DFT results

Compound	Space group	Theory	Refractive index at 193 nm	193 nm extinction coefficient
Ga3Al3N4As2	P3m1	PBEsol	2.190	2.082